Simulation summary

* RhAuCu₄ [Pmmm], (001) biaxial strain, ε = +3%: r2SCAN volume per atom 13 A^3/atom